Computed values

Q: What does DFT (LDA) give for Mg3Zr4 (P63/m)?
A: The DOS within ~0.4 eV of EF is 0.878 states/eV per atom.